Calculated properties

When the isolated neutral N–Bi diatomic system (lowest-lying state found, classical elastic scattering, repulsive part of the interaction, Bi initially at rest, vs. N lab kinetic energy) is calculated with scalar-relativistic r2SCAN (remark: not checked against measurements), the Sn at 107 eV is 41.7 eV Å², the Sn at 320 eV is 73.9 eV Å², the Sn at 1067 eV is 123 eV Å² and the Sn at 3201 eV is 174 eV Å².
When the (100) surface of MgO in Fm-3m (16.8 Å slab, relaxed in the 1×1 cell, cut between atomic planes 2.10 Å apart, with Mg and O outermost on both sides, for the Mg atom 2.12 Å below the outermost atom) is calculated with r²SCAN, the out-of-plane displacement Δz from the bulk site (positive outward) is 0.00 Å, the in-plane displacement from the bulk position is 0.00 Å, the partial charge from Bader analysis is 1.67 e and the minimum Mg-O distance is 2.098 Å.
We ran GGA-PBEsol on the step edge parallel to [1-10] between (110) terraces of Si2 W1 (C11b structure, unreconstructed, one layer high, from the vicinal (2 2 -1) surface with terraces 15.6 Å wide, third lowest-energy edge termination in PBEsol at midway chemical potentials, whose least coordinated atom is W with 5 neighbours, with 1 fewer Si atom per period than the crystal and its terraces would have) (remark: such dipoles came out smaller than the few measured ones) and found that its step dipole moment per repeat unit (positive when it reduces the work function) is 0.404 D.
When the reaction Si-F + H2O → Si-OH + HF of one molecule with one Si-F bond in fluorosilicate glass (SiOF) with 7% F (modelled as Si36F8O68) (at one 1.58 Å bond picked as typical, with the attacked Si bonded to F at 1.58, O at 1.60, O at 1.62 and O at 1.62 Å, and the leaving F to 1 Si) is calculated with PBE0-D3(BJ) on r2SCAN+rVV10 geometries (remark: the same calculation in r2SCAN+rVV10 missed its lab check on reaction energies; the glass is a bond-switching model), the reaction energy E_rxn (w.r.t. the isolated molecule and bare glass, by-product outgassed, negative if downhill) is 0.31 eV.
We ran RPBE//r2SCAN+rVV10 on the reaction O-H* + HfCl4 → O-HfCl3* + HCl (first ligand exchange) on hydroxylated α-Al2O3(0001), with 5.1 terminal OH and 5.1 bridging OH per nm² (A_cell = 1.37 nm²) (remark: not checked against measurements) and found that its reaction energy with reactants and products at infinite separation is 1.34 eV, its ΔE_rxn from separated reactants to products still adsorbed on the surface is 2.01 eV and its volatile by-product desorption energy is -0.66 eV.
When RuCl2(CO)2 on I-precovered Ru(0001) (4.9 I/nm²) (slab cell with a surface area of 1.02 nm²) is calculated with rev-vdW-DF2, the d_min(Ru_ads-Ru_surf) is 2.94 Å, the d(Cl_ads–Ru_surf), shortest is 2.40 Å, the length of the longest Ru-C bond within the adsorbed species is 1.89 Å, the intra-adsorbate C–O bond length is 1.16 Å and the length of the longest Ru-Cl bond within the adsorbed species is 2.40 Å.
We ran rev-vdW-DF2//r2SCAN+rVV10 on the reaction OH* + Hthd → thd* + H2O (Hthd = 2,2,6,6-tetramethyl-3,5-heptanedione (enol)) on amorphous SiO2 with 4.1 OH per nm² (1.45 nm² cell) (remark: not checked against measurements; one patch of a glass that a learned potential made; the slab has a lower form) and found that its reaction energy to the adsorbed products, relative to the separated reactants is -0.45 eV, its reaction energy between isolated reactants and isolated products is -0.11 eV and its energy required to desorb the gaseous product is 0.34 eV.
We ran r²SCAN on an In atom (bonded to 4 O and 1 H; to 5 O without the defect; 2.18 Å from the defect) at an O vacancy holding one H (charge +1; as H on metal; the missing O was bonded to 1 In and 2 Ga; nearest metals Ga at 1.8 Å, Ga at 1.8 Å, In at 2.2 Å, Zn at 3.4 Å and In at 3.4 Å) in low-density amorphous InGaZnO4 (5.53 g/cm³) (remark: such values missed their lab check, which had only other elements; a learned potential made the glass) and found that its QCC C_Q for In-115 is 383 MHz and its asymmetry parameter η of the electric field gradient tensor is 0.84.
When Mg-doped layered hexagonal ZnO (50% of cation sites, layers held flat) (in-plane lattice fixed to that of wurtzite (0001) at +2% biaxial strain, one Zn24Mg24O48 special quasirandom structure) is calculated with r2SCAN+rVV10, the volume per cation site is 21.26 Å³, the axial ratio c/a is 1.351 and the mean of the two in-plane normal stresses (positive in tension) is -13.7 GPa.
We ran r²SCAN on an interstitial Rh atom in amorphous hydrogenated silicon carbonitride, a-SiCN:H, containing 39 at.% H (for q = +1, averaged over cells with only the lowest-energy site of each counted) (remark: this method missed its lab check; the glass is a bond-switching model) and found that its distance from Rh to its nearest neighbor is 1.55 Å.
When the etch step (*Si)3Si• + HBr(g) → (*Si)3SiBr + H(g) (the dangling bond taking Br from HBr) on Si(111), with one H on each top Si atom (1.15 nm² cell) is calculated with HSE06-D3(BJ)//r2SCAN+rVV10 with a CCSD(T) cluster correction (remark: not checked against measurements), the E_ads of the reactant (negative if bound) is -0.11 eV, the ΔE_rxn with reactants and products at infinite separation is 0.17 eV, the E(adsorbed products) − E(separated reactants) is 0.19 eV and the desorption energy E_des of the volatile product is -0.02 eV.
We ran LAK on r2SCAN geometries on a Zn atom (bonded to 4 O; 3.62 Å from the defect) at an O vacancy holding two H (charge +2; as one H on metal and a hydroxyl; the missing O was bonded to 3 In; nearest metals In at 2.1 Å, In at 2.2 Å, In at 2.9 Å, Zn at 3.5 Å and In at 3.6 Å) in amorphous In-Zn oxide (In:Zn = 1:5) (remark: such values missed their lab check; a learned potential made the glass) and found that its ⁶⁷Zn quadrupole coupling C_Q (eQV_zz/h) is 23.4 MHz.